Computed values

| Compound | Space group | Case | Method | Computed energy band gap [eV] |
|---|---|---|---|---|
| AuAgIn<sub>4</sub> intermetallic | P4/mmm, tetragonal | - | HISS | 0.00 |
| SrIn<sub>2</sub> intermetallic | Imma, orthorhombic | - | PBEsol+SOC | 0.00 |
| Cs<sub>2</sub>LiAuF<sub>6</sub> (cesium lithium gold fluoride) | I4/mmm, tetragonal | +2.25% shear strain between [110] and [001] | hybrid DFT (HSE06) | 3.73 |
| Sc<sub>3</sub>CuO<sub>6</sub> (scandium copper oxide) | P-1, triclinic | +3% biaxial strain in the (010) plane | hybrid DFT (HSE06) | 1.95 |